First-principles data

formula & symmetry & case & theory & result \\
\hline
triclinic Nb$_{6}$C & P$\bar{1}$ & spin polarization neglected & r²SCAN & volume 16.5 Å³/atom \\
Sc2VTe5 & C2 & - & r2SCAN+rVV10 & formation energy -1.09 eV/atom \\
orthorhombic Ta$_{2}$NbC$_{3}$ & Immm & - & r²SCAN & shear modulus 227 GPa; Young's modulus 555 GPa \\
monoclinic Zr$_{2}$WO$_{7}$ & P2$_{1}$ & - & r2SCAN+rVV10 & formation energy -3.18 eV/atom \\
monoclinic CaTiRhAgBi$_{3}$ & P2$_{1}$/m & - & r²SCAN & formation energy -0.47 eV/atom \\
Lu4Cu4O9 & P21/m & - & r2SCAN+U & density 7.78 g/cm³; energy above competing phases 50 meV/atom \\
monoclinic BiGaZrO$_{5}$ & C2 & - & r2SCAN+rVV10 & formation energy -2.49 eV/atom \\
tetragonal ZnAl$_{14}$P$_{16}$ & I$\bar{4}$2m & - & r²SCAN & density 2.49 g/cm³; energy above competing phases 159 meV/atom; cohesive energy 3.97 eV/atom \\
K2NiF4-type dibarium stannate & - & - & r²SCAN & bulk modulus 110 GPa \\
hexagonal Cu$_{2}$AsF & P6$_{3}$/mmc & - & r2SCAN+rVV10 & formation energy -0.50 eV/atom \\
triclinic NiSb$_{3}$O$_{6}$ & P1 & - & r2SCAN+U+rVV10 & density 5.54 g/cm³; energy above competing phases 140 meV/atom \\
rhombohedral Cs$_{3}$TlI$_{4}$ & R$\bar{3}$m & - & r2SCAN+rVV10 & density 4.39 g/cm³; energy above competing phases 45 meV/atom; cohesive energy 2.80 eV/atom \\
triclinic K$_{7}$Ti$_{7}$SbTe$_{13}$ & P1 & - & r²SCAN & bulk modulus 33 GPa \\
(1 1 4)-oriented tetragonal K$_{5}$AgS$_{2}$ surface & I4/mcm & - & r²SCAN & surface energy 0.21 J/m2 \\
Cs5Ge2TeS6 & P-1 & - & r²SCAN & density 3.59 g/cm³; energy above competing phases 12 meV/atom; cohesive energy 3.35 eV/atom \\
Hf2ZrTaGaSi & C2 & - & r²SCAN & volume 18.5 Å³/atom \\